{"formula": "Zr3HfTi2Ge2Si", "sg": "Amm2", "xc": "DFT (PBEsol)", "density of states within about 0.4 eV of the Fermi level [states/eV per atom]": 0.710, "shear modulus (Hill average) [GPa]": 83.69, "Young's modulus (Hill average) [GPa]": 209.4, "highest zone-centre vibration of the computed cell [cm⁻¹]": 429.8, "energy of mixing from Zr3Ti3Ge2Si and Zr3Hf3Ge2Si in the P-62m structure [meV/atom]": 6.978, "Poisson's ratio (Hill average)": 0.251}
{"formula": "Cr2WNi9", "sg": "P-3m1", "xc": "AM05", "density of states within about 0.4 eV of the Fermi level [states/eV per atom]": 0.986, "spin polarisation near the Fermi level [%]": 59.50, "largest spin moment on one atom [μB]": 2.549}
{"formula": "Mg2SnPb3As4", "sg": "Pm", "xc": "DFT (r2SCAN)", "density of states within about 0.4 eV of the Fermi level [states/eV per atom]": 0.202, "shear modulus (Hill average) [GPa]": 18.84, "Young's modulus (Hill average) [GPa]": 48.05, "highest zone-centre vibration of the computed cell [cm⁻¹]": 201.7, "energy of mixing from MgSn2As2 and MgPb2As2 in the R-3m structure [meV/atom]": 2.414, "Poisson's ratio (Hill average)": 0.275}
{"formula": "In5AlN3P3", "sg": "P3m1", "case": "+1.8% shear strain between [0001] and [1-100]", "xc": "HSE12s", "density of states within about 0.4 eV of the Fermi level [states/eV per atom]": 0.038, "energy relative to the unstrained cell [meV/atom]": 0.700, "shear stress [GPa]": 0.651}
{"formula": "W2NbCN2", "sg": "Imm2", "xc": "DFT (r2SCAN)", "density of states within about 0.4 eV of the Fermi level [states/eV per atom]": 0.323}
{"formula": "CrPd2Zn", "sg": "Fmmm", "xc": "DFT (LDA)", "density of states within about 0.4 eV of the Fermi level [states/eV per atom]": 0.682, "largest spin moment on one atom [μB]": 3.027}
{"formula": "HfZrTiTe5S", "sg": "P1", "xc": "optB86b-vdW", "density of states within about 0.4 eV of the Fermi level [states/eV per atom]": 0.436}
{"formula": "Y2Co2SiGe", "sg": "Imma", "xc": "DFT (LDA)", "density of states within about 0.4 eV of the Fermi level [states/eV per atom]": 0.897}
{"formula": "SiSe2F5", "sg": "C2/m", "xc": "MS-B86bl", "density of states within about 0.4 eV of the Fermi level [states/eV per atom]": 0.129}
{"formula": "ordered VSi0.75Ge0.25", "sg": "R3", "xc": "DFT (LDA)", "density of states within about 0.4 eV of the Fermi level [states/eV per atom]": 0.633}
{"formula": "Pd3Cu2Ag", "sg": "P-3m1", "xc": "AM05", "density of states within about 0.4 eV of the Fermi level [states/eV per atom]": 1.107}
{"formula": "TiAsSe", "sg": "C2/m", "xc": "DFT (LDA)", "density of states within about 0.4 eV of the Fermi level [states/eV per atom]": 0.233}
{"formula": "AlCu", "sg": "Cmmm", "xc": "DFT (LDA)", "density of states within about 0.4 eV of the Fermi level [states/eV per atom]": 0.290}
{"formula": "MgAg4P2", "sg": "P4_2/mnm", "xc": "DFT (r2SCAN)", "density of states within about 0.4 eV of the Fermi level [states/eV per atom]": 0.105}
{"formula": "Cr2MoRh9", "sg": "P-3m1", "xc": "WC", "density of states within about 0.4 eV of the Fermi level [states/eV per atom]": 0.973, "spin polarisation near the Fermi level [%]": 30.66, "largest spin moment on one atom [μB]": 2.193}
{"formula": "SrRuFeGe2", "sg": "F222", "xc": "DFT (LDA)", "density of states within about 0.4 eV of the Fermi level [states/eV per atom]": 0.809, "spin polarisation near the Fermi level [%]": -47.62, "largest spin moment on one atom [μB]": 1.819}
{"formula": "Y6CN2O3", "sg": "C2/m", "xc": "BLYP", "density of states within about 0.4 eV of the Fermi level [states/eV per atom]": 0.219, "energy of mixing from Y2NO and Y2CO in the R-3m structure [meV/atom]": -28.75}
{"formula": "ordered MnAl0.5In0.5", "sg": "P4/mmm", "xc": "r²SCAN+rVV10", "density of states within about 0.4 eV of the Fermi level [states/eV per atom]": 0.578, "spin polarisation near the Fermi level [%]": -43.26, "largest spin moment on one atom [μB]": 3.591, "energy of mixing from MnAl and MnIn in the P4/mmm structure [meV/atom]": 69.46}
{"formula": "La2Pd2ZnHgGa4", "sg": "C222", "xc": "hybrid DFT (HSE06)", "density of states within about 0.4 eV of the Fermi level [states/eV per atom]": 0.479, "highest zone-centre vibration of the computed cell [cm⁻¹]": 219.8}
{"formula": "W3Nb2MoRu3Ni3", "sg": "P-1", "xc": "r²SCAN+rVV10", "remark": "doubtful: the average over energy may be far from the value at the Fermi level itself, and can even change the other way", "density of states within about 0.4 eV of the Fermi level [states/eV per atom]": 0.642}
{"formula": "Hf3Ni2IrCu3Al3", "sg": "Imm2", "xc": "DFT (PBEsol)", "density of states within about 0.4 eV of the Fermi level [states/eV per atom]": 0.475, "shear modulus (Hill average) [GPa]": 45.63, "Young's modulus (Hill average) [GPa]": 125.6, "highest zone-centre vibration of the computed cell [cm⁻¹]": 309.6, "energy of mixing from HfIrCuAl and HfNiCuAl in the F-43m structure [meV/atom]": 5.296, "Poisson's ratio (Hill average)": 0.376}
{"formula": "Ta2CSeS", "sg": "Cm", "xc": "DFT (LDA)", "density of states within about 0.4 eV of the Fermi level [states/eV per atom]": 0.222}
{"formula": "Ca4Ir2InGaN2", "sg": "I4/mmm", "xc": "DFT (r2SCAN)", "density of states within about 0.4 eV of the Fermi level [states/eV per atom]": 0.440, "highest zone-centre vibration of the computed cell [cm⁻¹]": 851.2}
{"formula": "Ti2Bi5S12", "sg": "C2/m", "xc": "hybrid DFT (HSE06)", "density of states within about 0.4 eV of the Fermi level [states/eV per atom]": 0.373}
{"formula": "Co2Sn3Pb", "sg": "Fmm2", "xc": "hybrid DFT (HSE06)", "density of states within about 0.4 eV of the Fermi level [states/eV per atom]": 0.366, "highest zone-centre vibration of the computed cell [cm⁻¹]": 215.1}
{"formula": "Mg3CuO4", "sg": "Pm-3m", "xc": "PBEsol+SOC", "density of states within about 0.4 eV of the Fermi level [states/eV per atom]": 0.170}
{"formula": "Ga5Al3N7Sb", "sg": "P3m1", "xc": "AM05", "density of states within about 0.4 eV of the Fermi level [states/eV per atom]": 0.076}
{"formula": "Co4HfGa3", "sg": "Im-3m", "xc": "PBEsol+SOC", "density of states within about 0.4 eV of the Fermi level [states/eV per atom]": 0.666, "largest spin moment on one atom [μB]": 0.285, "largest orbital moment on one atom, in size [μB]": 0.013}
{"formula": "La3Y3InGa2Ge3", "sg": "C2", "case": "(001) in-plane biaxial strain of +3%", "xc": "DFT (r2SCAN)", "density of states within about 0.4 eV of the Fermi level [states/eV per atom]": 0.704, "energy relative to the unstrained cell [meV/atom]": 19.60, "mean in-plane stress, positive in tension [GPa]": 3.720}
{"formula": "PdCuZn2", "sg": "Pmmn", "xc": "DFT (PBEsol)", "density of states within about 0.4 eV of the Fermi level [states/eV per atom]": 0.308}
{"formula": "Mn5NiSn2N2", "sg": "I4/mmm", "xc": "WC", "density of states within about 0.4 eV of the Fermi level [states/eV per atom]": 0.855, "spin polarisation near the Fermi level [%]": -21.74, "largest spin moment on one atom [μB]": 3.070}
{"formula": "Bi5SbAs3Se3", "sg": "Cm", "xc": "BEEF-vdW", "density of states within about 0.4 eV of the Fermi level [states/eV per atom]": 0.465}